DFT results

We ran r2SCAN+rVV10 on initially clean Ru(0001) after adsorption of 7.9 Br atoms per nm² (0.76 nm² cell) and found that its mean net atomic charge (Bader) before modification, surface Ru that gains 1 added Br neighbours is -0.06 e, its average Bader charge on surface Ru atoms with 1 added Br, after surface modification is 0.13 e, its avg. Ru-Ru back bond length, surface before modification, intact bonds, surface Ru with 1 added Br is 2.656 Å and its avg. Ru-Ru back bond length, modified surface, intact bonds, surface Ru with 1 added Br is 2.650 Å.
We ran RPBE on Al_Ca–V_Ca defect complex in Al₄Ca in I4/mmm (remark: the same calculation in r2SCAN missed its lab check on diffusion in compounds) and found that its effective E_f of the defect in stoichiometric material at 300 °C is 1.11 eV.
When Mo(CO)6 adsorbed on a full inhibitor layer of isopropanol (bound by iPrOH → C3H7O* + ½ H2; 3.9 per nm²), less one molecule per cell, on clean Mo(110) (1.54 nm² cell) is calculated with r2SCAN+rVV10 (remark: not checked against measurements), the energy of molecular adsorption, with negative values meaning bound is -0.54 eV.
When the reaction C6H6* → cyclo[CCHCHCHCHCH]* + H* on Si-terminated tetragonal MoSi2(112) precovered with 16.9 Si per nm² (1.24 nm² cell) is calculated with rev-vdW-DF2 (remark: the layer has a lower arrangement that the search missed; the surface itself rearranges; counts from the reactant's rearranged layer; the top may be too high, as its layer is in a higher form than the reactant's), the dTS(C-H), breaking bond is 1.81 Å, the rigid-slab imaginary frequency at the first-order saddle point, given as a positive number is 789 cm⁻¹, the net QTAIM charge on the adsorbate in the transition state is -2.83 e and the zero-point vibrational energy correction to the forward reaction barrier is -0.19 eV.
We ran HSE06 on r2SCAN geometries on an In atom (bonded to 6 O; to 5 O without the defect; 4.00 Å from the defect) at interstitial H (charge -1; as H on metal; nearest metals Zn at 1.6 Å, Ga at 1.8 Å, In at 3.0 Å, Zn at 3.5 Å and In at 3.5 Å) in amorphous multicomponent oxide with In, Ga and Zn cations in a mole ratio of 2:1:2 (remark: such values missed their lab check, which had only other elements; a learned potential made the glass; usually not the lowest form at this charge; includes a lasting rearrangement of the glass; the sign means little, as η is near 1) and found that its ¹¹⁵In NQCC (C_Q) is 251 MHz.
When the coherent (111) twin boundary in GaAs in F-43m (a rotation twin, under 3% compressive strain along the plane's normal, counting the work against that constant stress) is calculated with HSE06 on r2SCAN geometries, the change in electron potential energy across the fault in the direction of the cation face is 0.002 eV.
When ruthenium incorporated on the carbon sublattice (Ru_C) in Ti₂AlC in P6₃/mmc is calculated with PBEsol on r2SCAN geometries (remark: not checked against measurements), the dissolution energy of Ru with bulk Ru and diamond as reference states is 5.71 eV.
When Sn on In's site next to a vacancy of O in InGaZnO4 in P2/m (with its cations ordered, on the In site with 6 O neighbours at a mean 2.19 Å and the O site with 3 In + 1 Zn neighbours at a mean 2.12 Å, net spin 1 μB at charge +2 and 0 μB at charge +1) is calculated with r2SCAN + one-dimensional multiphonon theory with HSE06 coupling (remark: one charge is never the lowest (negative U); the pair isn't bound at some charges; near or past the s-wave limit, so it only shows fast capture; such values missed their lab check badly, and real capture can be far faster), the σn (direct multiphonon, 300 K, q = +2) is 9.4e-12 cm².
We ran optB88-vdW//rev-vdW-DF2 on an adlayer of SiH3 on Co/Si-terminated CoSi(100) (1.17 nm² cell) (remark: not checked against measurements; at best metastable in rev-vdW-DF2) and found that its adlayer formation energy per adsorbate at 7.7/nm², with gaseous SiH₄ and H₂ as reference states is -0.55 eV and its adlayer formation energy per adsorbate at 10.2/nm², with gaseous SiH₄ and H₂ as reference states is 0.02 eV.
When an In atom (bonded to 5 O; to 6 O without the defect; 3.80 Å from the defect) at interstitial H (charge -1; as a hydroxyl; nearest metals Ga at 2.5 Å, Zn at 2.8 Å, In at 2.9 Å, Ga at 3.0 Å and Zn at 3.3 Å) in amorphous multicomponent oxide with In, Ga and Zn cations in a mole ratio of 1:1:2 is calculated with HSE06 on r2SCAN geometries (remark: such values missed their lab check, which had only other elements; a learned potential made the glass; metals trap two of the electrons, and in HSE06 such forms are almost never as stable as charge +1; includes a lasting rearrangement of the glass), the ¹¹⁵In NQCC (C_Q) is -261 MHz.
When N on O's site in monoclinic HfO2 in P21/c (charge 0, spin 1/2, on the O site with 3 Hf at a mean 2.08 Å, about C1 symmetry, nucleus: Hf with 6 O at 2.04 to 2.23 Å and 1 N at 2.10 Å, 2.1 Å from the atom with the most spin) is calculated with r2SCAN on HSE06 geometries (remark: this charge is never the stable one; the isotropic part lacks core polarization), the isotropic hyperfine coupling constant of ¹⁷⁷Hf is -27.2 MHz and the axial part (A∥ − A_iso)/2 of the ¹⁷⁷Hf hyperfine tensor is 0.79 MHz.
We ran HSE06 on r2SCAN geometries on an H atom (of a hydroxyl; nearest O at 0.967 and 2.04 Å; its O has Zn at 2.11 Å (which has 4 O), In at 2.22 Å (4 O), In at 2.26 Å (7 O)) at interstitial H (charge -1; as a hydroxyl; nearest metals Ga at 2.4 Å, In at 2.5 Å, In at 2.6 Å, Zn at 2.7 Å and In at 3.0 Å) in amorphous In-Ga-Zn oxide (In:Ga:Zn = 2:1:1) (remark: such values missed their lab check, which had only other elements; a learned potential made the glass; it may ionize in a larger cell; metals trap two of the electrons, and in HSE06 such forms are almost never as stable as charge +1) and found that its ²H C_Q is 0.291 MHz and its η (EFG) is 0.04.
We ran ωB97M-V/SMD//B3LYP-D4 on the intermediate in the aqueous oxidation of the Si-Ge bond of Si(GeH3)F2-GeH3 (a cluster model of SiGe) by H2O2 (3 further explicit waters, etchant at 1 mol/L, multistep oxidation; at this point: adduct) and found that its Wiberg bond index of the Si–Ge bond to the leaving group is 0.88, its IAO charge on the central Si atom is 1.24 e, its net atomic charge of the leaving Ge from IAO population analysis is 0.14 e and its Si-O Wiberg bond order (new bond) is 0.48.
We ran r2SCAN + Boltzmann transport with a constant mean free path on BiReO₄ in Cmcm (r2SCAN structure, axes a < c < b) (remark: not checked against measurements) and found that its transverse ordinary magnetoresistance Δρ/ρ0 (three-axis mean, B × mean free path = 100 T·nm) is 0.74 %, its transverse ordinary magnetoresistance Δρ/ρ0 (three-axis mean, B × mean free path = 1000 T·nm) is 27 %, its longitudinal orbital MR (three-axis average, field × mean free path = 100 T nm) is 0.68 % and its longitudinal orbital MR (three-axis average, field × mean free path = 1000 T nm) is 11 %.
When the reaction SiHCl* → SiCl* + H* (decomposition of an adsorbed fragment; the group's H moves to a surface Si atom that is two bonds from its site) bridging the two atoms of one dimer (Si and Si) on Si(001) 2×1 surface without co-adsorbates (2.36 nm² cell) is calculated with RPBE//r2SCAN+rVV10 (remark: r2SCAN+rVV10 missed its lab check on barriers; the path was followed in a higher electronic state), the activation barrier is 0.89 eV and the energy barrier of the reverse step is 0.83 eV.
We ran B2GP-PLYP-D3(BJ)//ωB97X-D3(BJ) on dissociative electron attachment to gas-phase VOBr₃ yielding Br⁻ and VOBr₂ (remark: not checked against measurements) and found that its reaction threshold energy from thermochemistry at 0 K is 0.15 eV.
When the gas-phase reaction RuCp2 + C6H5OH → Ru(OC6H5)Cp + CpH (second reactant: a molecular model of a phenolic hydroxyl; surface modeled: an oxidised carbon mask, or a resist) is calculated with r2SCAN-D4//ωB97X-D3(BJ) (remark: not checked against measurements; the saddle lies below the separated products), the enthalpy of activation at 298 K (singlet pathway, from separated reactants) is 152.3 kJ mol⁻¹.
When iron incorporated on the zinc sublattice (Fe_Zn) in wurtzite ZnO (charge +1, 5 unpaired electrons, no free-carrier scattering, 1e20 defects/cm³) is calculated with PBEsol (partly with r2SCAN force constants) + T-matrix and Boltzmann transport (remark: the same calculation in r2SCAN missed its lab check on dopants that give free carriers; leaves out scattering by the defect's spin or reorientation), the average phonon-defect relaxation rate 1/τ at 1.5 THz, mass mismatch only is 0.022 ns⁻¹, the average phonon-defect relaxation rate 1/τ at 2 THz, mass mismatch only is 0.079 ns⁻¹, the average phonon-defect relaxation rate 1/τ at 3 THz, mass mismatch only is 1.1 ns⁻¹ and the average phonon-defect relaxation rate 1/τ at 4 THz, mass mismatch only is 2.0 ns⁻¹.
When butyl(dimethylamino)dimethylsilane adsorbed on amorphous SiO₂ surface bearing 4.1 OH groups per nm² (1.45 nm² cell, gas at 10 Pa) is calculated with transition-state theory on r2SCAN+rVV10 (remark: not checked against measurements; one patch of a glass that a learned potential made; the slab has a lower form), the common logarithm of the fraction of sites occupied by the intact molecule at equilibrium at 250 °C, disregarding reactions is -4.3.
We ran ωB97X-D3(BJ) on the transition state of the gas-phase reaction CH3C(O)OH + SiCl(OSiH3)3 → HCl + Si(OSiH3)3(OC(O)(CH3)) (singlet path; second reactant: a molecular model of a chloride; surface modeled: silica) and found that its distance between the H and O atoms of the bond being broken is 1.01 Å, its MBO of the breaking H–O bond is 0.83, its distance between the Si and Cl atoms of the bond being broken is 2.36 Å, its MBO of the breaking Si–Cl bond is 0.67, its bond-forming H···Cl distance is 1.96 Å and its Mayer's bond order for the nascent hydrogen-chlorine bond is 0.20.
We ran HISS on N-doped amorphous Ga-Zn-O (one N_O, Ga:Zn = 1:1) (at an O site originally bonded to Ga at 1.91 Å, Zn at 1.98 Å, Zn at 2.00 Å, Zn at 2.02 Å) (remark: a learned potential made the glass; not checked against measurements, and a related check on crystals missed; a single hole may be bound too weakly; one site in one model) and found that its U_eff is -0.34 eV.
When the gas-phase reaction SbI2 → SbI + I is calculated with a collision-limit estimate on PBE0-D3(BJ) (remark: not checked against measurements), the log10 k∞ (s⁻¹), upper bound, 200 °C is -7.5, the log10 k∞ (s⁻¹), upper bound, 300 °C is -3.5 and the log10 k∞ (s⁻¹), upper bound, 400 °C is -0.7.
We ran transition-state theory on HSE06-D3(BJ)//r2SCAN+rVV10 on the reaction RuO3(OH)* + H2 → RuHO3* + H2O on hydroxylated monoclinic ZrO2(-111), with 4.5 bridging OH per nm², carrying the product of O-H* + RuO4 → O-RuO3(OH)* (1.33 nm² cell, gas at 10 Pa) (remark: not checked against measurements; with estimated vibrations) and found that its log10 of the first-order rate constant for reaction of the adsorbed species, in s⁻¹, at 250 °C is 1.6.
When h-BN-like AlN with 50% Ga substitution on the cation sublattice, layers constrained to be planar (stress-free, one quasi-random Al24Ga24N48 cell) is calculated with r2SCAN+rVV10, the effective CN of Al is 4.2, the mean Al bond length is 1.935 Å, the effective CN of Ga is 4.0, the mean Ga bond length is 1.965 Å, the effective CN of N is 4.1 and the mean N bond length is 1.950 Å.
When a bilayer of α-In2Se3-type Ga2S3 (fourfold side down) on α-In2Se3-type Ga2S3 (fourfold side up) in AcBbA BaAcB stacking (sites lettered from the bottom, anions in capitals) is calculated with optB86b-vdW (remark: not checked against measurements), the energy of the valence band top measured from the vacuum level above is -6.925 eV and the conduction band minimum relative to the top vacuum level is -5.360 eV.
When interstitial hydrogen in amorphous indium gallium zinc oxide (In:Ga:Zn = 1:3:2) (mean over sites, Fermi level at the conduction band minimum, against ½H2) is calculated with DD-PBE0 (remark: a learned potential made the glass; not checked against measurements), the defect formation energy, q = +1 is 0.15 eV and the energy of formation at charge -1, taking only the hydride form for charge -1 is 0.41 eV.
We ran ωB97M-V//ωB97X-D3(BJ) on the addition reaction VOCl₃ + HCl → V(OH)Cl₄ in the gas phase and found that its Eckart tunnelling factor κ at 100 °C for the highest TS is 1.4, its Eckart tunnelling factor κ at 200 °C for the highest TS is 1.3, its Eckart tunnelling factor κ at 300 °C for the highest TS is 1.2 and its Eckart tunnelling factor κ at 400 °C for the highest TS is 1.1.
We ran transition-state theory on ωB97M-V//r2SCAN+rVV10 on H2 adsorbed on amorphous Si3N4 with 4.3 NH2 and 4.3 NH per nm², carrying the product of N-H* + WCl5 → N-WCl4* + HCl (1.16 nm² cell) (remark: not checked against measurements; one patch of a glass that a learned potential made; the slab has a lower form) and found that its log10 of the first-order rate constant for molecular desorption in s⁻¹ at 250 °C is 13.0, its log10 of the first-order rate constant for molecular desorption in s⁻¹ at 350 °C is 13.0 and its log10 of the first-order rate constant for molecular desorption in s⁻¹ at 450 °C is 13.0.
When LaPd₂Ga₂ in P4/nmm (r2SCAN structure) is calculated with HSE06 + Boltzmann transport with a constant mean free path (remark: the same calculation in r2SCAN missed its lab check; a lower, magnetic state may exist; the mean Hall coefficient's sign depends on the scattering that is assumed; so anisotropic that a polycrystal's value can lie far from the mean), the initial slope dρ_H/dB of the ordinary Hall resistivity for B ∥ a at 295 K (negative if electron-like) is -0.501 ×10⁻¹⁰ m³/C, the RH (ordinary, B → 0, B ∥ c, T = 295 K, negative if electron-like) is 0.668 ×10⁻¹⁰ m³/C and the orientationally averaged weak-field ordinary Hall coefficient at 295 K is -0.112 ×10⁻¹⁰ m³/C.
When lone ruthenium atom on a free-standing one-layer 1H-MoTe₂ membrane with one missing Te atom in the top face is calculated with RPBE on r2SCAN+rVV10 geometries (remark: not checked against measurements; from below, a trap on the path costs more to leave), the Ea for penetration of the sheet from above, from the landing site is 2.89 eV and the crossing barrier from the lower face to the upper face, with the landed adatom as initial state is 0.14 eV.
We ran r2SCAN-D4//ωB97X-D3(BJ) on the gas-phase DI channel e⁻ + SiF(OSiH₃) → 2e⁻ + Si(OSiH₃)⁺ + F (remark: not checked against measurements) and found that its reaction threshold energy from thermochemistry at 0 K is 12.87 eV.
We ran ωB97X-D3(BJ) on the formation of RhH(NH₂)Cl(CO)₂ from RhCl(CO)₂ and NH₃ by gas-phase oxidative addition and found that its entropy change from separated reactants to the transition state on the singlet potential energy surface at 298 K and 1 bar is -155.1 J/(mol K) and its zero-point energy of the singlet transition state relative to the separated reactants is -1.9 kJ mol⁻¹.